1. TaB2 [P6/mmm], Rh migration by the vacancy mechanism, on Ta's site, paired with a vacancy of Ta: PBEsol on r2SCAN geometries (remark: not checked against measurements) impurity–vacancy binding energy (positive if attractive) -0.03 eV